Computed values

## reaction Ru(CF3C(O)CC(CF3)O)(hfac)* → Ru(hfac)* + CF3C(O)CC(CF3)O* on Ru(0001), hfac: hexafluoroacetylacetonate
RPBE//rev-vdW-DF2 results
remark: this method puts whole depositions too far uphill
reaction energy relative to isolated adsorbed species, without coadsorbate interactions: 0.18 eV

## 4H-silicon carbide [P6_3mc, no. 186], substitutional F impurity at the C site next to a missing Si atom (FC–VSi), at the h site of Si and the k site of C, spin moment 1 μB in charge state +2 and 2 μB in charge state +1
hybrid DFT (HSE06) results
remark: may be a broken-symmetry spin state
mass-weighted displacement ΔQ between charge states +2 and +1: 0.75 amu^½ Å
max. atomic displacement, +2/+1: 0.08 Å

## amorphous In-Ga-Zn oxide (In:Ga:Zn = 4:2:3), O atom (bonded to 2 In and 1 Ga; 3.23 Å from the defect) at an O vacancy holding one H (charge +1; as H on metal; the missing O was bonded to 2 In and 1 Ga; nearest metals Ga at 1.7 Å, In at 2.2 Å, In at 2.3 Å, Zn at 2.7 Å and Zn at 3.5 Å)
LAK on r2SCAN geometries results
remark: such values missed their lab check; a learned potential made the glass
NQCC C_Q for ¹⁷O: 5.02 MHz

## HfO2 in the tetragonal P42/nmc phase with 75% zirconium substitution on the cation sublattice, stress-free, Zr24Hf8O64 SQS supercell, one configuration
DFT-PBEsol results
remark: the same calculation in r2SCAN+rVV10 missed its lab check
average clamped static dielectric constant: 56.5
smallest principal value of εr^S (static): 19.2
intermediate principal clamped static permittivity ε^S: 74.0
highest principal component of the static clamped-strain permittivity: 76.2